Simulation summary

An ultrathin sheet of ZrS2Br2 (P-1) (4 layers thick) was studied in rev-vdW-DF2 (remark: doubtful: the cell may not be fully relaxed), where its ionization potential equals 6.21 eV.
Mo substituting for Sc (Mo_Sc) (next to 3 Si and 3 Te) in Sc8Si3Te4Se (R-3m) (sublattice concentration 1/16) was studied in DFT (PBEsol), where its electronic density of states near the Fermi level (within about 0.4 eV) equals 0.415 states/eV per atom.